Computed values

With rev-vdW-DF2, we obtain for Ge4TeS3Se4 (P1, No. 1) a crystallographic density Dx of 4.243 g/cm^3, an avg. NN distance rNN of 2.330 Å, an a-axis length of 6.261 Å, a lattice constant b of 6.280 Å, a lattice parameter c of 8.402 Å and a mean nearest-neighbour (NN) distance of sulfur for a coordination number of 2 of 2.258 Å.
With r2SCAN, we obtain for Pd2Pt2Ni4SiGe3 (Pm, No. 6) a crystallographic density Dx of 11.26 g/cm^3, an avg. NN distance rNN of 2.362 Å, an a-axis length of 6.154 Å, a lattice constant b of 3.607 Å, a lattice parameter c of 7.197 Å and an interaxial angle β in the conventional cell of 90.20 deg.
Calculations on Al2In4N5As (Cm, No. 8) with r2SCAN yield a crystallographic density Dx of 5.936 g/cm^3, an avg. NN distance rNN of 2.028 Å, an a-axis length of 6.150 Å, a lattice constant b of 10.35 Å, a lattice parameter c of 5.787 Å and an interaxial angle β in the conventional cell of 91.68 deg.
With r2SCAN, we obtain for Sn2Ge8Se5STe4 (Amm2) a crystallographic density Dx of 5.690 g/cm^3, an avg. NN distance rNN of 2.663 Å, an a-axis length of 5.846 Å, a lattice constant b of 5.846 Å, a lattice parameter c of 29.98 Å and a mean nearest-neighbor distance dNN(Se) of 2.556 Å.
With r2SCAN, we obtain for LaYCu4O8 (I-4, No. 82) a crystallographic density Dx of 6.319 g/cm^3, an avg. NN distance rNN of 1.964 Å, an a-axis length of 5.759 Å, a lattice parameter c of 9.667 Å, a mean nearest-neighbour (NN) distance of lanthanum for a coordination number of 8 of 2.507 Å and a mean nearest-neighbour (NN) distance of yttrium for a coordination number of 8 of 2.386 Å.
Calculations on Sc4Ni8Pt8Zn3Au (Fmm2, No. 42) with r2SCAN yield a crystallographic density Dx of 12.26 g/cm^3, an avg. NN distance rNN of 2.547 Å, an a-axis length of 9.556 Å, a lattice constant b of 10.61 Å, a lattice parameter c of 13.91 Å and a mean nearest-neighbour (NN) distance of gold for a coordination number of 16 of 2.973 Å.
With r2SCAN, we obtain for Pt8CoAuZn6 (Cmmm, No. 65) a crystallographic density Dx of 15.84 g/cm^3, an avg. NN distance rNN of 2.663 Å, an a-axis length of 5.688 Å, a lattice constant b of 14.32 Å, a lattice parameter c of 5.688 Å and a mean nearest-neighbour (NN) distance of gold for a coordination number of 12 of 2.783 Å.
With r2SCAN, we obtain for Zr3GaN (Cmcm) a crystallographic density Dx of 6.915 g/cm^3, an avg. NN distance rNN of 2.383 Å, an a-axis length of 3.398 Å, a lattice constant b of 11.42 Å, a lattice parameter c of 8.847 Å and a mean nearest-neighbour (NN) distance of gallium for a coordination number of 8 of 2.872 Å.